{"formula": "BCl3 on α-quartz SiO2(0001) with a surface F density of 9.7 nm⁻²", "case": "molecularly adsorbed at 0.70 per nm²", "xc": "r²SCAN+rVV10", "shortest nonbonded B···F distance between adsorbate B and surface F [Å]": 2.96, "largest B-Cl bond length change upon adsorption [Å]": 0.007}
{"formula": "amorphous Ga-Zn mixed oxide with a molar Ga-to-Zn ratio of 1:2", "case": "Ga atom (neighbours O at 1.87, 1.89, 1.95 and 2.12 Å; H at 1.73 Å; nearest metal Zn at 2.69 Å; 1.73 Å from the defect) at an O vacancy holding one H (charge +1; as H on metal; the missing O was bonded to 2 Ga and 1 Zn; nearest metals Zn at 1.9 Å, Ga at 2.0 Å, Ga at 2.4 Å, Zn at 3.2 Å and Ga at 3.3 Å)", "xc": "r²SCAN", "remark": "not checked against measurements; a learned potential made the glass; without the cell's charged background, about 0.2 eV higher per unit of positive charge; with the core hole its sign may differ", "Ga 1s binding energy shift in the initial-state approximation, relative to the Ga mean in the pristine film [eV]": 0.66, "initial-state gallium 1s core-electron binding energy minus that of the same atom without the defect [eV]": 0.46}